a shorted capacitor of polar (Pca21) Hf0.5Zr0.5O2 (001) between Ti-ended TiN(111) electrodes, 8 cation planes thick, ordered alloy, rock-salt TiN strained to fit the film, abrupt single-domain model, polarization counted from cubic fluorite, with 1/6 O added for each outermost cation at its top interface, polarized toward the top interface, at the interface that the polarization points toward by r2SCAN+rVV10 (remark: not checked against measurements; the film reconstructed here) → areal density of contacts from the film's O to the electrode's Ti 26.5 per nm², shortest length of contacts from the film's O to the electrode's Ti 2.04 Å, mean length of contacts from the film's O to the electrode's Ti 2.17 Å, areal density of contacts from the film's Zr to the electrode's Ti 12.6 per nm², shortest length of contacts from the film's Zr to the electrode's Ti 2.89 Å, mean length of contacts from the film's Zr to the electrode's Ti 3.41 Å